DFT results

[r2SCAN+rVV10] hexagonal ThCl₃ [P6₃/mcm]: average volume per atom = 31 Å3/atom